| formula | space group | case | theory | remark | result |
|---|---|---|---|---|---|
| B19 TiAu martensite | - | - | PBEsol | doubtful: the average over energy may be far from the value at the Fermi level itself, and can even change the other way | electronic density of states near the Fermi level (within about 0.2 eV) 0.970 states/eV per atom |
| CuPtAl2 | Cmmm | on the lattice of IrPtAl2 | HSEsol | - | electronic density of states near the Fermi level (within about 0.2 eV) 0.224 states/eV per atom; Fermi velocity averaged over the Fermi surface 9.621 10⁵ m/s |
| LaNiRuGe$_{2}$ | #119 | - | PBEsol | - | electronic density of states near the Fermi level (within about 0.2 eV) 0.569 states/eV per atom; polycrystalline shear modulus in the Voigt-Reuss-Hill approximation 65.48 GPa; VRH Young's modulus 167.3 GPa; elastic constant C$_{11}$ 203.1 GPa; elastic constant C$_{12}$ 92.09 GPa; elastic constant C$_{13}$ 97.07 GPa |
| LaCuSi | #194 | - | r²SCAN+SOC | - | electronic density of states near the Fermi level (within about 0.2 eV) 0.412 states/eV per atom |
| SrPdAg$_{4}$ | #187 | - | HISS+SOC | - | electronic density of states near the Fermi level (within about 0.2 eV) 0.259 states/eV per atom |
| ScZr$_{3}$ | #187 | using the YZr$_{3}$ cell parameters | LDA (VWN) | - | electronic density of states near the Fermi level (within about 0.2 eV) 1.219 states/eV per atom; Fermi velocity averaged over the Fermi surface 2.128 10⁵ m/s |
| NdInOSe$_{2}$ | #129 | - | HSE06 | - | electronic density of states near the Fermi level (within about 0.2 eV) 0.647 states/eV per atom; spin polarization P close to the Fermi level 100 %; maximum local spin moment 2.916 Bohr magnetons |
| Ge$_{3}$Si$_{2}$C | #156 | - | HSE06 | - | electronic density of states near the Fermi level (within about 0.2 eV) 0.044 states/eV per atom |
| Sr$_{2}$ZrNbO$_{6}$ | #6 | using the Sr$_{2}$ZrTiO$_{6}$ cell parameters | HSE06 | - | electronic density of states near the Fermi level (within about 0.2 eV) 0.123 states/eV per atom |
| AlPt | P4/mmm | - | r2SCAN | - | electronic density of states near the Fermi level (within about 0.2 eV) 0.314 states/eV per atom |
| Nb$_{3}$Mo$_{3}$SnGe | #146 | - | r2SCAN | - | electronic density of states near the Fermi level (within about 0.2 eV) 0.381 states/eV per atom |
| Ta$_{2}$VMo$_{2}$ | #166 | - | r2SCAN | - | electronic density of states near the Fermi level (within about 0.2 eV) 0.846 states/eV per atom |
| LaZrPt$_{2}$Ge$_{2}$ | #164 | - | HSE06 | - | electronic density of states near the Fermi level (within about 0.2 eV) 0.325 states/eV per atom; polycrystalline shear modulus in the Voigt-Reuss-Hill approximation 57.85 GPa; VRH Young's modulus 150.9 GPa; elastic constant C$_{11}$ 257.6 GPa; elastic constant C$_{12}$ 112.1 GPa; elastic constant C$_{13}$ 73.61 GPa |
| ScRhPtZn | #216 | - | LAK | - | electronic density of states near the Fermi level (within about 0.2 eV) 0.458 states/eV per atom; Fermi velocity averaged over the Fermi surface 3.957 10⁵ m/s |
| AgPdSn2 | P4/mmm | on the lattice of AgInSn2 | HSE06 | - | electronic density of states near the Fermi level (within about 0.2 eV) 0.383 states/eV per atom; Fermi velocity averaged over the Fermi surface 7.116 10⁵ m/s |
| ScTiMn$_{4}$ | #216 | - | r²SCAN+rVV10 | doubtful | electronic density of states near the Fermi level (within about 0.2 eV) 0.444 states/eV per atom; spin polarization P close to the Fermi level 56.96 %; maximum local spin moment 1.425 Bohr magnetons |